Computed values

first intermediate species in the splitting of the Si–N linkage of SiF3–N(CH3)SiH3 (a molecular cluster model of SiCN) by HF attack in water, 3 further explicit waters, etchant at 1 mol/L, associative path; at this point: adduct | ωB97M-V/SMD//B3LYP-D4 | Si-N Wiberg bond order (bond to the leaving group): 0.72 | intrinsic atomic orbital charge on the central Si: 1.99 e | intrinsic atomic orbital charge on the leaving N: -1.02 e
the fifth intermediate in the aqueous cleavage of the Si-N bond of Si(SiH3)2(NH2)-NHSiH3 (a cluster model of silicon-rich nitride) by water (helped by H3PO4), 3 further explicit waters, etchant at 1 mol/L, associative path; at this point: adduct | ωB97M-V/SMD//B3LYP-D4 | Si-N Wiberg bond order (bond to the leaving group): 0.33 | intrinsic atomic orbital charge on the central Si: 0.93 e | intrinsic atomic orbital charge on the leaving N: -0.95 e | Si-O Wiberg bond order (new bond): 0.75